Calculated properties

According to scalar-relativistic LDA, an isolated pair of neutral H and Rb atoms (lowest electronic state found, classical scattering by the repulsive part of the potential, by centre-of-mass energy) (remark: not checked against measurements) has a MTCS at 100 eV of 1.07 Å², a MTCS at 300 eV of 0.456 Å², a MTCS at 1000 eV of 0.151 Å² and a MTCS at 3000 eV of 0.0479 Å².
At the scalar-relativistic ωB97M-V level, a free pair of neutral potassium and yttrium atoms (lowest electronic state obtained, classical binary collision, repulsive part of the potential only, energy in the centre-of-mass frame) (remark: not checked against measurements) shows a MTCS at 100 eV of 4.43 Å², a MTCS at 300 eV of 2.56 Å², a MTCS at 1000 eV of 1.26 Å² and a MTCS at 3000 eV of 0.599 Å².
According to scalar-relativistic PBE0, a free pair of neutral cadmium and platinum atoms (lowest electronic state obtained, classical binary collision, repulsive part of the potential only, energy in the centre-of-mass frame) (remark: not checked against measurements) has a MTCS at 100 eV of 5.57 Å², a MTCS at 300 eV of 3.65 Å², a MTCS at 1000 eV of 2.11 Å² and a MTCS at 3000 eV of 1.19 Å².
According to scalar-relativistic LDA, a free pair of neutral titanium and iridium atoms (lowest electronic state obtained, classical binary collision, repulsive part of the potential only, energy in the centre-of-mass frame) (remark: not checked against measurements) has a MTCS at 100 eV of 3.89 Å², a MTCS at 300 eV of 2.61 Å², a MTCS at 1000 eV of 1.52 Å² and a MTCS at 3000 eV of 0.822 Å².